Crystal; Symmetry; Method; Result
V4S5Te3; P3m1; LDA; total magnetic moment per atom 0.30 μB/atom
ordered Si0.25Ge0.75SSe; P1; r2SCAN; conduction-band effective mass 1.02 m_0